Simulation summary

At the HISS level, NiAuZn6 (No. 123) shows a DOS near EF (about ±0.4 eV) of 0.217 states/eV per atom.